Calculated properties

Calculations on C37H28O4 [I-4] with r²SCAN+rVV10 shifted to the HSE06 gap yield an onset of direct absorption at 1 per μm of 4.32 eV, a theoretical onset above band gap of 0.03 eV, an onset of direct absorption at 10 per μm of 4.36 eV, a direct absorption at 589 nm of 0.00 per μm and an efficiency of an ideal solar cell 0.5 μm thick by direct absorption of 0.0 %.
Calculations on Y2CoSn2 [C2/m] with DFT-r2SCAN yield a formation energy of -0.62 eV/atom.